DFT results

* CaMgTl2Al [F222]: DFT (r2SCAN) calculated band gap 0.0 eV
* Cs2TaBr6 [P-3m1], (0001) facet, 6.3-Å-thick slab: DFT (r2SCAN) E_vac − E_F 3.4 eV
* Mg5Pt6Ni [Immm]: r2SCAN+rVV10 electronic DOS in a window of about ±0.4 eV centered on the Fermi energy 0.451 states/eV per atom
* Sc2Rh3Ga [P-3m1]: rMS-RPBEl (remark: doubtful: it includes the strain energy of another functional's geometry) ΔE_f -1.0 eV/atom
* ordered Sn0.4Ge0.6S0.4Se0.6 [Cm]: DFT-PBEsol a-axis length 6.982 angstrom, length of lattice vector b 3.962 angstrom, lattice parameter c 16.40 angstrom, mass density 5.588 g/cm3, avg. NN distance r_NN 2.663 angstrom, angle between the a and c axes of the conventional cell 97.77 °
* Rh5Sn [Cmmm], neutral tin-site vacancy, supercell of 36 atoms: DFT-PBEsol electronic DOS in a window of about ±0.4 eV centered on the Fermi energy 1.276 states/eV per atom
* HfGe3O8 [P2]: hybrid DFT (HSE06) median optical transition energy E_med 12.05 eV
* Ba2TiTaO6 [Fm-3m], substitutional tungsten impurity at the tantalum site, 1 out of 4: DFT (r2SCAN) a-axis length 8.086 angstrom, ⟨d_NN⟩ (dopant site, 6-fold coordination) 2.006 angstrom, ΔV/V (per-atom volumes) -0.520 %
* YNiCuSi2 [I-4m2]: DFT (LDA) calculated band gap 0.0 eV
* MgTi4S8 [R-3m]: GFN1-xTB (tight binding) (remark: doubtful: it relaxed to a cell whose proportions differ from the given one's by over 8%) electronic DOS in a window of about ±0.4 eV centered on the Fermi energy 1.944 states/eV per atom
* Sc3TiIr4 [P4/mmm], (110) facet, 10.9-Å-thick slab: HISS calculated band gap 0.0 eV
* LaLuS3 [Pnma]: hybrid DFT (HSE06) calculated band gap 3.4 eV